Computed values

At the PBE level, tetragonal CaMn2Pb2 [I4/mmm] (remark: not the ground state) shows a density of electronic states g(E) within roughly 0.2 eV on either side of the Fermi level of 0.817 states/eV per atom, a spin polarization around the Fermi energy of -37.56 % and a max. atomic spin moment m_s of 3.679 μB.
At the optB88-vdW level, Ag2FBr [Amm2] (at 8 GPa) shows a density of electronic states g(E) within roughly 0.2 eV on either side of the Fermi level of 0.040 states/eV per atom.
According to PBE, VTi2NiSi4 [Pm] (remark: doubtful: the average over energy may be far from the value at the Fermi level itself, and can even change the other way) has a density of electronic states g(E) within roughly 0.2 eV on either side of the Fermi level of 0.546 states/eV per atom.
At the LDA level, rhombohedral InNbS4 [R-3m] (at 5 GPa) (remark: doubtful) shows a density of electronic states g(E) within roughly 0.2 eV on either side of the Fermi level of 0.493 states/eV per atom.
According to WC, tetragonal CuNi [P4/mmm] has a density of electronic states g(E) within roughly 0.2 eV on either side of the Fermi level of 0.954 states/eV per atom, a spin polarization around the Fermi energy of -60.54 % and a max. atomic spin moment m_s of 0.571 μB.
According to rev-vdW-DF2, trigonal PbGe2SnTe5 [P3m1] (+1% biaxial strain in the (0001) plane) has a density of electronic states g(E) within roughly 0.2 eV on either side of the Fermi level of 0.516 states/eV per atom, an energy relative to the unstrained structure of 0.969 meV/atom and an average in-plane normal stress (+ tensile, − compressive) of 0.530 GPa.
At the r2SCAN level, trigonal MnFeNi [P3m1] shows a density of electronic states g(E) within roughly 0.2 eV on either side of the Fermi level of 1.191 states/eV per atom and a Fermi velocity averaged over the Fermi surface of 2.919 10⁵ m/s.
According to LDA (VWN), CaCu5-type SrCu5 (-2% biaxial strain in the (0001) plane) (remark: doubtful) has a density of electronic states g(E) within roughly 0.2 eV on either side of the Fermi level of 0.485 states/eV per atom.